Task: estimate the RPBE result for a 2-atom Rh cluster on bare TiN(100) (unreacted with the surface) (remark: the same calculation in r2SCAN+rVV10 missed its lab check).
Answer: energy of the heaped or upright form less the flat-lying form 1.36 eV